{"compound": "hexagonal Ti", "space_group": "P6_3/mmc, No. 194", "system": "Ar_i migration, (001) plane, fastest direction, P_Ar = 1 bar, dilute-solution assumption, ignoring compound formation", "method": "r2SCAN+rVV10 + harmonic transition-state theory on rescaled r2SCAN geometries and vibrations", "remark": "not checked against measurements", "log10 P (permeability in atoms/m/s, T = 100 °C)": -77.7, "log10 P (permeability in atoms/m/s, T = 400 °C)": -35.9, "log10 P (permeability in atoms/m/s, T = 800 °C)": -16.4}
{"compound": "cubic CdTe", "space_group": "F-43m, No. 216", "system": "Na_i at the 30° Cd-core Shockley partial, Burgers vector 1/6⟨112⟩, line along ⟨110⟩, glide plane (111), core structure: glide set, unreconstructed, one defect per 18.5 Å of line", "method": "HSE06 on r2SCAN geometries", "remark": "the same calculation in r2SCAN missed its lab check in Si; only the best place tried, as it's hardly bound or is repelled; includes the potential of a charged line, which depends on the cell", "segregation energy to the dislocation for charge state +1, sign chosen so that positive means attraction [eV]": -0.10}
{"compound": "wurtzite GaN", "space_group": "P63mc", "system": "As on N's site next to Mn on Ga's site, charge +1, spin 3/2, about Cs symmetry, nucleus: Ga with 4 N at 1.93 to 1.95 Å, 3.29 Å from the atom with the most spin, mean of 2 alike", "method": "PBEsol on HSE06 geometries", "remark": "the isotropic part lacks core polarization", "isotropic hyperfine parameter a(⁶⁹Ga) [MHz]": 25.9, "⁶⁹Ga anisotropic hyperfine parameter b (A∥ = a + 2b) [MHz]": 1.75}
{"compound": "reaction Rh(acac)3(g) + 15/16 Si2H6(g) → Rh(s) + 15/8 SiH3OC(CH3)(CHC(CH3)(O))(g) + 9/8 CHCOH(g) + 1.406 C2H4(g) + 9/16 CO2(g)", "system": "acac: acetylacetonate", "method": "ωB97M(2) with measured sublimation enthalpies", "remark": "the same calculation in ωB97M-V missed its lab check", "298 K reaction enthalpy [eV]": 2.85}
{"compound": "O vacancy near the interface of SiO2 on a Si0.75Ge0.25(110) layer strained to the Si lattice", "system": "0.1 Å into the Si0.75Ge0.25 from interface 1, total charge 0, reaction: Si-Si + H2 → Si-H + H-Si", "method": "r2SCAN+rVV10 + transition-state theory with a kT/h prefactor", "remark": "one path at one site in one model; not checked against measurements", "log10(k_forward [s⁻¹]), ZPE included, at 125 °C": -15.4, "log10(k_forward [s⁻¹]), ZPE included, at 400 °C": -3.6, "decadic logarithm of the ZPVE-corrected rate constant of the reverse reaction in s⁻¹ at 125 °C": -16.7, "decadic logarithm of the ZPVE-corrected rate constant of the reverse reaction in s⁻¹ at 400 °C": -4.4}
{"compound": "H3PO4-induced splitting of the Si–N bond in a water-solvated silicon nitride cluster (SiF3-NHSiF3)", "system": "plus 3 explicit H2O, etchant conc. 1 M, proceeding associatively", "method": "ωB97M-V/SMD//B3LYP-D4", "remark": "this method missed its lab check", "G_rel of the reactant complex (RC) at 25 °C, with the infinitely separated reactants set to zero [kJ/mol]": 21.8, "ΔG(separated reactants → TS1) for Si-O formation with 2 H transfers at 25 °C [kJ/mol]": 27.8, "G_rel of the 1st intermediate (adduct, T = 25 °C, referenced to separated reactants) [kJ/mol]": -19.1, "G_rel(TS2) at 25 °C (Si–O bond making, isolated reactants = 0) [kJ/mol]": 15.2, "ΔG of the second intermediate vs. separated reactants (adduct, 25 °C) [kJ/mol]": 5.9, "free energy of the third activated complex (H transfer) relative to the sum of the individual reactant free energies at 25 °C [kJ/mol]": 24.4}
{"compound": "a single Cr adatom on Pd(111)", "method": "transition-state theory on PBEsol", "remark": "the same calculation in r2SCAN+rVV10 missed its lab check on barriers; only a scale, as the barrier is under 3 kT", "jump rate per path along the easiest diffusion direction at 100 °C [s⁻¹]": 1.9e+11, "jump rate per path along the easiest diffusion direction at 250 °C [s⁻¹]": 3.9e+11, "jump rate per path along the easiest diffusion direction at 400 °C [s⁻¹]": 5.7e+11}
{"compound": "cubic ScAl", "space_group": "Pm-3m, No. 221", "system": "unsupported Ø 1.26 nm nanowire with [111] axial orientation, made, modeled as a periodic Al19Sc19 cell of 38 atoms", "method": "RPBE on rescaled r2SCAN geometries", "remark": "not checked against measurements; partly reconstructed from the ideal cut", "energy ΔE above the bulk crystalline phase (T = 0 K) [eV per atom]": 0.456, "excess energy per unit nominal surface area at 0 K [J m⁻²]": 1.17}
{"compound": "an extra Bi atom in amorphous TiB2", "system": "relaxed from the largest voids, mean over sites", "method": "r2SCAN", "remark": "not checked against measurements; a learned potential made the glass; the glass settled further at some sites; an estimate, as the glass settled further at some sites", "solution energy with respect to elemental bulk Bi [eV]": 2.94}
{"compound": "gas-phase reaction Mo(N(CH3)2)4 + Si(NH2)4 → Mo(NHSi(NH2)3)(N(CH3)2)3 + HN(CH3)2", "system": "second reactant: a molecular model of an amino group; surface modeled: silicon nitride", "method": "ωB97X-D3(BJ)", "remark": "the new group bends back onto the metal, which a surface may not allow; a ground state's spin is unsure", "ΔS_rxn at 298 K and 1 bar [J/(mol K)]": 4.2, "zero-point energy difference (products minus reactants) [kJ/mol]": 5.4}
{"compound": "amorphous SiOCN with 11 at.% H (Si40O40N18C10H14 model)", "system": "reaction Si-O + HCl → Si-Cl + H-O of one molecule with one Si-O bond, at the bond with the lowest TS energy found", "method": "r2SCAN+rVV10", "remark": "barely checked against measurements; the glass is a bond-switching model; probably about 0.2 eV too low, to judge by coupled cluster on molecules", "E_a (from the molecule's lowest state next to the bond) [eV]": 0.89}
{"compound": "indium zinc oxide (amorphous, 1 In per 2 Zn)", "system": "Zn atom (bonded to 4 O; 2.50 Å from the defect) at interstitial H (charge +1; as a hydroxyl; nearest metals Zn at 2.3 Å, Zn at 2.5 Å, Zn at 2.5 Å, In at 2.6 Å and Zn at 2.7 Å)", "method": "r2SCAN", "remark": "not checked against measurements; a learned potential made the glass; without the cell's charged background, about 0.2 eV higher per unit of positive charge; with the core hole its sign may differ", "initial-state Zn 1s core-level shift (CLS) from the mean Zn binding energy in the defect-free film [eV]": 0.16, "Zn 1s BE shift (initial state only, same atom, defective minus pristine) [eV]": -0.24}
{"compound": "gaseous MgCp(CF3)⁻", "system": "doublet, anion of: (cyclopentadienyl)(trifluoromethyl)magnesium", "method": "ωB97X-D3(BJ)", "zero point energy (ZPE) [eV]": 2.603}
{"compound": "bare A face of GaAs(111) reconstructed with 2×2 periodicity", "system": "reaction H2O(g) → OH* + H* (dissociative adsorption; OH goes to the Ga atom and H to the As atom) at two bonded surface atoms (bare Ga and bare As), in-plane supercell area 1.66 nm²", "method": "RPBE//r2SCAN+rVV10", "remark": "r2SCAN+rVV10 missed its lab check on barriers", "E_a (relative to the adsorbed state) [eV]": 1.29, "ΔE_TS with reactants at infinite separation as reference [eV]": 1.20, "ΔE‡_rev [eV]": 0.93}
{"compound": "β-phase Si3N4(0001) at coverages of 6.0 NH2 nm⁻² and 6.0 NH nm⁻²", "system": "reaction N-Ta(NtBu)(NEt2)2* + NH3 + NH3 → N-Ta(NtBu)(NH2)(NEt2)* + HNEt2 + NH3 (co-reactant's ligand exchange; following N-H* + Ta(NtBu)(NEt2)3 → N-Ta(NtBu)(NEt2)2* + HNEt2; the grafted Ta is bonded to one NH of the surface), A_cell = 1.50 nm²", "method": "transition-state theory on HSE06-D3(BJ)//r2SCAN+rVV10", "remark": "r2SCAN+rVV10 missed its lab check on barriers", "log10 of the rate constant (s⁻¹) for reaction from the adsorbed state at 100 °C": -6.1, "log10 of the rate constant (s⁻¹) for reaction from the adsorbed state at 200 °C": -2.8, "log10 of the rate constant (s⁻¹) for reaction from the adsorbed state at 300 °C": -0.7, "log10 of the rate constant (s⁻¹) for reaction from the adsorbed state at 400 °C": 0.8}
{"compound": "product adduct of the vapor-phase abstraction step TaBr5 + GeH3 → TaBr4 + GeH3Br", "system": "doublet state", "method": "ωB97X-D3(BJ)", "Ta–Br separation for the bond that undergoes scission in the reaction [Å]": 2.79, "MBO of the Ta–Br bond that breaks in the reaction": 0.39, "d(Ge–Br) for the bond formed by the reaction [Å]": 2.35, "bond order (Mayer) of the Ge–Br bond formed on going from reactants to products": 0.85}
{"compound": "zinc-blende ZnS", "space_group": "F-43m", "system": "Al on Zn's site", "method": "HSE06", "d_NN(Al–S) at q = +1 [Å]": 2.27, "Al displacement from the ideal lattice site, charge state +1 [Å]": 0.01}
{"compound": "HfSiO4", "space_group": "I41/amd", "system": "Bi on Hf's site, charge 0, spin 1/2, about D2d symmetry, nucleus: Si with 4 O at 1.62 to 1.63 Å, 3.67 Å from the atom with the most spin, mean of 4 alike", "method": "HSE06", "Voronoi spin population of the atom [electrons]": 0.003, "PAW-sphere s spin population of the atom [electrons]": 0.001, "p-orbital spin population in the atom's PAW sphere [electrons]": 0.002, "d-orbital spin population in the atom's PAW sphere [electrons]": 0.002}
{"compound": "gas-phase dissociative ionization e⁻ + MnCp(CO)2(CNMe) → MnCp(CO)2⁺ + CNMe + 2 e⁻", "system": "CNMe: methyl isocyanide", "method": "B2GP-PLYP-D3(BJ)//ωB97X-D3(BJ)", "remark": "this method's mean absolute error is over its lab check's limit; the double hybrid and the other functionals disagree; a ground state's spin is unsure", "thermochemical threshold at 0 K [eV]": 10.19}
{"compound": "wurtzite CdS", "space_group": "P6_3mc, No. 186", "system": "rhodium replacing cadmium", "method": "r2SCAN+rVV10 with HSE06 band edges", "remark": "less sure for a partly filled d or f shell; a charge may not be stable", "transition level ε(1+/2+) measured from the VBM [eV]": 0.22, "transition level ε(1+/2+) measured down from the CBM [eV]": 2.01}
{"compound": "Ru substituting for Co at the coincidence interface of Si-terminated CoSi2(111) with Si-terminated 3C-SiC(111)", "system": "one solute atom per 1.10 nm², matched at 9:13 surface cells, rotated by 13.9°, SiC strained by 1.5% and 1.5%", "method": "RPBE", "remark": "not checked against measurements; an idealized interface, with no sites tried inside the SiC", "energy of the solute at its most stable segregation site minus that on a substitutional site in bulk CoSi2 [eV]": -0.69}
{"compound": "Si(100)-(2×1):H with one H per dimer atom", "system": "etch step (*Si)2(*SiH)SiH + H2O2(g) → (*Si)(*SiH)SiH(OH) + *Si(OH) (H2O2 breaking the Si-Si back bond; doped with As; As in place of a subsurface Si, two bonds from the site), A_cell = 1.18 nm²", "method": "r2SCAN+rVV10", "remark": "for very heavy doping, and the dopant's effect is uncertain by about 0.1 eV; its k-points omit Γ, so the gap may be too wide; other bonds change too", "slab HOMO energy vs. vacuum after reaction, with any gas-phase product removed [eV]": -3.27, "E_LUMO − E_vac of the slab (after the step, any gaseous product desorbed) [eV]": -3.16}
{"compound": "Ca-Sn co-doped wurtzite AlN with 12.5% Ca and 12.5% Sn on the cation sites", "system": "stress-free, single Al36Ca6Sn6N48 special quasirandom structure, collective polarization reversal through the hexagonal-BN-like intermediate", "method": "HSE06 on r2SCAN+rVV10 geometries", "remark": "not checked against measurements", "barrier height for polarization switching [meV per formula unit]": 242.5}
{"compound": "hexagonal TaB2", "space_group": "P6/mmm, No. 191", "system": "beryllium replacing boron", "method": "r2SCAN", "Be Bader charge [e]": 1.44, "magnetic moment on the Be atom [Bohr magnetons]": 0, "relaxation volume [Å3]": 2.1, "closest Be-B contact [Å]": 1.84}
{"compound": "gadolinium-doped HfO2 in the polar Pca2_1 phase, Gd on 6.25% of cation sites with compensating V_O on 1.56% of O sites", "system": "ε = -1% (biaxial), (111) film, Hf30Gd2O63 SQS supercell, uniform P reversal, oxygen moving across the cation planes via a Pbcm structure", "method": "r2SCAN", "remark": "the same calculation in r2SCAN+rVV10 missed its lab check; real films switch at far lower fields", "intrinsic switching field from the maximum slope of the energy path, forward [MV/cm]": 18.5, "intrinsic coercive field for backward switching, from the steepest slope of the energy path [MV/cm]": 18.4}
{"compound": "amorphous InGaZnO4 surface with 6.9 OH groups per nm²", "system": "those unreacted O-H bonds that were held in place (4 per cell) around the step O-H* + O-MoO2Cl* → (O)2MoO2* + HCl (earlier: MoO2Cl2 binds at O-H and loses Cl as HCl), 1.2 nm² per periodic cell", "method": "finite-field PBEsol", "remark": "not checked against measurements; one small patch, and a learned potential made the glass; each bond is taken as a local mode", "sum of the infrared intensities of their stretching vibrations before the step, for light polarized along the surface normal [km/mol]": 59}
{"compound": "CoCp2 adsorbed on bare hexagonal La2O3(0001)", "system": "intact molecule, surface coverage 0.83 nm^-2", "method": "RPBE-D3//r2SCAN+rVV10", "remark": "not checked against measurements", "E_ads (negative for stable adsorption) [eV]": -0.60}
{"compound": "short-circuited asymmetric capacitor of tetragonal PbTiO3 (001) (P4mm) on SrRuO3(001) with SrO termination, topped by Pd(001)", "system": "17 cation planes thick, ending in TiO2, cubic perovskite SrRuO3 and fcc Pd strained to fit the film, abrupt single-domain model, polarized away from the top interface, at the interface that the polarization points toward", "method": "r2SCAN+rVV10", "remark": "not checked against measurements", "Ti(film)–O(electrode) contacts per unit interface area [per nm²]": 6.6, "min. contact length (film Ti to electrode O) [Å]": 1.80, "interatomic distance averaged over Ti(film)···O(electrode) contacts [Å]": 1.80, "O(film)–Sr(electrode) contacts per unit interface area [per nm²]": 26.6, "min. contact length (film O to electrode Sr) [Å]": 2.98, "interatomic distance averaged over O(film)···Sr(electrode) contacts [Å]": 2.98}
{"compound": "a-SiO2, 1.4 free OH per square nanometre", "system": "ligand transfer O* + PF5 → O-PF4* + F*, which hands F to a top Si atom (originally bonded to 4 O), 1.45 nm² slab cell", "method": "r2SCAN+rVV10", "remark": "not checked against measurements; one patch of a glass that a learned potential made; other bonds change too; the site is in a strained three-membered ring; the surface is metastable, as it has a lower form", "reaction energy ΔE_r from the isolated reactants to the product [eV]": -2.18}
{"compound": "dissociative electron attachment to gas-phase GeCl3(NSi2H6) producing GeCl3⁻ and NSi2H6", "method": "CCSD(T)//ωB97X-D3(BJ)", "remark": "not checked against measurements", "thermochemical threshold at 0 K [eV]": 0.18}
{"compound": "amorphous Ga-Zn oxide (Ga:Zn = 1:2)", "system": "O atom (neighbours Ga at 1.86 Å (which has 4 O), Zn at 2.02 Å (3 O), Zn at 2.03 Å (5 O), Zn at 2.15 Å (4 O); 2.67 Å from the defect) at an O vacancy (charge 0; the missing O was bonded to 1 Ga and 3 Zn; nearest metals Zn at 1.5 Å, Ga at 1.7 Å, Zn at 2.2 Å, Zn at 2.2 Å and Zn at 3.3 Å)", "method": "HSE06 ΔSCF on r2SCAN geometries", "remark": "not checked against measurements; a learned potential made the glass", "O 1s core-level binding energy shift relative to the O average in the defect-free film [eV]": -0.35}
{"compound": "O vacancy with added H near the amorphous HfO2/amorphous Al2O3 interface", "system": "at a depth of 0.9 Å in amorphous Al2O3 from interface 1", "method": "TASK", "remark": "one site in one model; shallow levels aren't counted; the passivant doesn't stay bonded at the defect; a nearby site is lower; a lower state of another sort isn't counted; includes a wider rearrangement of the stack; its depth differs with its charge", "thermodynamically stable charge state with E_F at the valence band maximum of amorphous HfO2 [e]": 3, "stable charge state at the CBM of amorphous HfO2 [e]": -1}